Simulation summary

At the r2SCAN+rVV10 level, the etch step (*Si)SiCl3 → *SiCl + SiCl2(g) (SiCl2 leaving; once the site has reacted with 2 HCl) on Si(100)-(2×1) slab fully Cl-capped at the dimers, one Cl per dimer atom (1.18 nm² surface cell) (remark: includes the strain of a crowded layer) shows a Si-Cl separation at the saddle point (bond formed in the reaction) of 2.16 angstrom, an interatomic Si-Cl distance in the activated complex (bond cleaved by the reaction) of 2.86 angstrom, a Si-Si distance at the transition state, a bond that the reaction breaks of 2.89 angstrom and a lower-bound estimate of the imaginary harmonic frequency at the transition state of 75 cm⁻¹.